Compound & System & Method & Remark & Result \\
\hline
C dangling bond (backed by three Si) with added SH near the interface of SiO2 on the polar faces of 4H-SiC & 0.9 Å into the 4H-SiC from interface 2, the C face, (000-1), of 4H-SiC against SiO2 & HISS & one site in one model; the site was built around H, so may be tight; a lower structure may be missing; not checked against measurements & passivation reaction energy (negative if exothermic) exchanging atoms with orthorhombic S8 and H2 molecules (Fermi level at mid-gap of 4H-SiC) -0.45 eV; passivation reaction energy (negative if exothermic) from H2S, releasing 1/2 H2 (Fermi level at mid-gap of 4H-SiC) 0.05 eV \\
interstitial O in amorphous In-Zn oxide (In:Zn = 1:3) & at a site where it rests at charge 0 as a peroxide ion, with O bonded to Zn at 1.95 Å, In at 2.21 Å, and O bonded to Zn at 1.95 Å, Zn at 2.06 Å & r²SCAN & a learned potential made the glass; not checked against measurements, and a related check on crystals missed; the RPA puts such levels lower in energy; one site in one model; includes a lasting rearrangement of the glass & (0/−2) level's depth below the conduction band minimum 0.14 eV \\
amorphous HfO₂ on an amorphous Al₂O₃ substrate & Hf atom (bonded to 6 O at 1.90 to 2.28 Å; 2.0 Å from the defect's centre; 0.4 Å into the amorphous HfO2 from the interface) at an O vacancy (charge +2; 0.5 Å into the amorphous Al2O3 from the interface) in a stack & PBEsol ΔSCF on HSE06 geometries & atoms' shifts narrowly missed their lab check; one small model of the interface; includes a wider rearrangement of the stack; the frozen core made Hf's shifts 21% too large in test molecules & Hf 4f chemical shift relative to the same atom in the absence of the defect -0.01 eV; initial-state component of the Hf 4f CLS vs. the same atom in the defect-free cell -0.06 eV; ΔEB^final(Hf 4f), screening term only, vs. the same atom without the defect 0.05 eV \\
gaseous CrO2Br⁺ & singlet, cation of: bromodioxochromium & B2GP-PLYP-D3(BJ)//ωB97X-D3(BJ) & a ground state's spin is unsure & ΔE(singlet → triplet) excluding zero-point energy 3.23 eV \\
amorphous HfO₂ surface with an OH density of 6.7 nm⁻² & reaction O-H* + Hf(MeCp)2Me(OMe) → O-Hf(MeCp)2(OMe)* + CH4 (Hf(MeCp)2Me(OMe) = methoxo(methyl)bis(methylcyclopentadienyl)hafnium) at a full inhibitor layer of butylphosphonic acid (bound by BuPO3H2 + OH* → PC4H10O3* + H2O; 3.3 per nm²), less one molecule per cell,, 1.19 nm² cell & rev-vdW-DF2//r2SCAN+rVV10 & not checked against measurements; an unconfirmed saddle; one patch of a glass that a learned potential made & energy of the transition state with respect to the separated reactants -0.15 eV; surface reaction barrier starting from the adsorbed state 0.89 eV; ETS(inhibited) − ETS(uninhibited), each at its best site 0.25 eV \\
SiH₃ on Mo(110) with 2.7 preadsorbed N(CH₃)₂ per nm² & 1.12 nm² cell & rev-vdW-DF2 & this method missed its lab check on clean surfaces & E_f (vs. SiH₄(g), H₂(g)) -2.21 eV; change in adsorption energy relative to the clean surface (positive = weaker binding) -0.10 eV \\
F-43m SiGe host with indium incorporated at 0.926% of the germanium lattice positions (2.2×10²⁰ cm⁻³) & ordered alloy, periodic array of neutral dopants, at the undoped r2SCAN lattice, no spin-orbit coupling & TASK on r2SCAN geometries & not checked against measurements & EV(doped) − EV(undoped) with the host cores aligned 0.069 eV; VBM spectral weight 93 %; proportion of the VBM wavefunction residing on In 2.7 %; host-core-aligned shift of the conduction band minimum (CBM) with doping 0.017 eV; retained spectral weight at the conduction band minimum (CBM) 99 %; In contribution to the conduction band minimum 0.3 % \\
β-carborundum & Mo_C defect & r²SCAN & - & molybdenum Bader net charge at a total defect charge of +2 -0.42 e; molybdenum Bader net charge at a total defect charge of +1 -0.57 e; molybdenum Bader net charge at a total defect charge of 0 -0.68 e \\